First-principles data

DFT (PBE) run on Rb2PbBi2 [Ibam] finished: theoretical band gap Eg = 0.07 eV
r2SCAN meta-GGA run on CrFe₂Co₂B₅ [P2₁/m] finished: density = 7.00 g/cm3, E_compound − E_competing phases = 12 meV atom⁻¹, cohesion energy = 5.62 eV/atom, electronic density of states at the Fermi level N(EF) = 0.33 per eV per atom
r2SCAN+rVV10 run on Na₂Hg₂S₃ [I2₁3] finished: cell volume per atom = 30.4 Å³ per atom
r2SCAN meta-GGA run on MnV2O7 [R-3] finished: theoretical band gap Eg = 2.42 eV
r2SCAN meta-GGA run on TiNbCo₄Al₂ [R3̄m] finished: magnetic moment per atom = 0.38 μB per atom
r2SCAN+rVV10 run on Ca₃YSb₃ [R3c] finished: cell volume per atom = 29.4 Å³ per atom
r2SCAN meta-GGA run on KHgP [P63/mmc] finished: theoretical band gap Eg = 0.00 eV
r2SCAN+rVV10 run on ZnPdF₆ [P2₁/c] finished: heat of formation = -1.88 eV/atom